Computed values

Cd4HgSe5TeZn (Cm), -3% [001] uniaxial strain by Stillinger-Weber (force field) → strain energy per atom 5.395 meV/atom, longitudinal stress in uniaxial tension (+) or compression (−) -2.054 GPa